Formula & System & Theory & Remark & Residual outward E$_{trans}$ of escaped HfF(OH)$_{4}$ (est., E$_{recoil}$ = 17.28 eV) [eV] & Residual outward E$_{trans}$ of escaped HfF(OH)$_{4}$ (est., E$_{recoil}$ = 28.8 eV) [eV] \\
\hline
amorphous HfO2 with 6.7 OH per nm², then modified (OH replaced by F: 0.8 per nm²) & recoil ejection of HfF from the surface, kick along the outward normal to the group HfF as a whole, which has 6 Hf-O bonds to the surface and whose Hf lies 1.67 Å below the highest atom, 1.19 nm² cell at 0 K & r²SCAN molecular dynamics & not checked against measurements; a learned potential made the glass & 2.32 & 12.49 \\